ordered ScBr1.5Cl1.5 (R3) | DFT-HSE06 | calculated energy gap 4.46 eV
Au(NH3)Br (P21/m) | DFT-HSE06 | calculated energy gap 3.22 eV
Hg2W2O7 (P-1) | DFT-HSE06 | calculated energy gap 3.58 eV
Au5Sn (R32) | DFT-r2SCAN | calculated energy gap 0.00 eV [observed: band gap 0 eV (a metal, no gap)]
KCdAs3O6 (R3) | DFT-r2SCAN | calculated energy gap 3.40 eV
Sr3Bi2Te2S4 (R-3m) | DFT-HSE06 | calculated energy gap 1.56 eV
TbScTa2O8 (P2) | DFT-HSE06 (remark: 4f levels left out) | calculated energy gap 5.85 eV
CaB2H6 (R-3) | DFT-r2SCAN | calculated energy gap 4.46 eV
KPN2 (I-42d) | DFT-r2SCAN | calculated energy gap 4.42 eV
LiAgHgI4 (I-4) | DD-r²SCANH with spin-orbit coupling | calculated energy gap 3.02 eV
NaAg3Br4 (Pm-3m) | DFT-HSE06 | calculated energy gap 2.14 eV
Cs2O (R-3m) | DFT-HSE06 | calculated energy gap 1.56 eV [observed: band gap 2.0 eV (n-type)]
P8S3 (R3) | DFT-HSE06 | calculated energy gap 2.69 eV
CsPd2Br6Cl3 (P-6m2) | r²SCAN+rVV10 | calculated energy gap 0.54 eV
RbBr3 (P2/m) | DD-r²SCANH with spin-orbit coupling | calculated energy gap 2.04 eV
ScAl3C3 (P63/mmc) | DFT-HSE06 | calculated energy gap 0.74 eV